| formula | symmetry | theory | result |
|---|---|---|---|
| NbRu4Ga3 | Pmmm, #47 | r²SCAN | interband ε2 (0.5 eV) 33; interband ε2 (0.75 eV) 18; interband ε2 (1 eV) 14; interband ε2 (1.25 eV) 15; interband ε2 (1.5 eV) 16; interband ε2 (2 eV) 21 |
| SrRh3Ga2 | P6/mmm, #191 | r²SCAN | interband ε2 (3 eV) 7.1; interband ε2 (5 eV) 5.5 |
| RhPd5Al6 | Cmmm | r²SCAN | interband ε2 (3 eV) 6.5; interband ε2 (5 eV) 5.2 |
| Hf8C2N3 | C2/m, #12 | r²SCAN | interband ε2 (0.5 eV) 44; interband ε2 (0.75 eV) 32; interband ε2 (1 eV) 27; interband ε2 (1.25 eV) 21; interband ε2 (1.5 eV) 20; interband ε2 (2 eV) 15 |
| La3Al | Pm-3m, #221 | r²SCAN | interband ε2 (3 eV) 8.7; interband ε2 (5 eV) 6.3 |
| Ho3Ir2Ge3 | Cmcm | r²SCAN | interband ε2 (0.5 eV) 39; interband ε2 (0.75 eV) 39; interband ε2 (1 eV) 23; interband ε2 (1.25 eV) 21; interband ε2 (1.5 eV) 19; interband ε2 (2 eV) 14 |
| La3Au3Zn8 | C2/m | r²SCAN | interband ε2 (3 eV) 8.9; interband ε2 (5 eV) 7.6 |
| Cu3Ag | Cmmm, #65 | r²SCAN | interband ε2 (0.5 eV) 11; interband ε2 (0.75 eV) 2.9; interband ε2 (1 eV) 1.1; interband ε2 (1.25 eV) 0.56; interband ε2 (1.5 eV) 0.34; interband ε2 (2 eV) 5.6 |